When CdAlPS in R3m is calculated with GGA-PBEsol, the formation energy per atom is -0.61 eV atom⁻¹. We ran PET-MAD-S 1.6 (machine-learned potential) on GeSe in P63mc (remark: doubtful: it includes the strain energy of another functional's geometry) and found that its formation energy per atom is 0.00 eV atom⁻¹. When GeSe (Pnma) is measured, the formation enthalpy is -50.3 kJ/mol (298.15 K). When AlSbSSe3 in P1 is calculated with GGA-PBEsol, the formation energy per atom is -0.34 eV atom⁻¹. When Li3NbSeTe3 in R3m is calculated with HSE06, the formation energy per atom is -0.89 eV atom⁻¹. When CeRu2BP in Cmcm is calculated with HSE06, the formation energy per atom is -0.85 eV atom⁻¹. When ordered ZrRhGa0.5Al0.5 in P-6m2 is calculated with LAK (remark: doubtful: it includes the strain energy of another functional's geometry), the formation energy per atom is -0.78 eV atom⁻¹. We ran HSE06+D3(BJ) on TiPt2S2Se4 in P3m1 (remark: doubtful: it includes the strain energy of another functional's geometry) and found that its formation energy per atom is -0.75 eV atom⁻¹. When Ca3Sc2HfO9 in P-3m1 is calculated with rMS-RPBEl (remark: doubtful: it includes the strain energy of another functional's geometry), the formation energy per atom is -2.72 eV atom⁻¹.